DFT results

At the r2SCAN meta-GGA level, LiPdGa2 in Fm-3m shows a ρ_calc of 7.36 g/cm3, an energy above the convex hull of competing phases of 2 meV/atom and a total density of states (TDOS) at EF of 0.20 per eV per atom.
According to r2SCAN+rVV10, K2CoO2 in I4/mmm (remark: the magnetic order is undecided) has a largest site-resolved magnetic moment of 2.21 μB, a magnetisation μ0M of 0.36 T and a ferromagnetic stabilization energy relative to the lowest competing magnetic order of 0.0 meV per magnetic atom.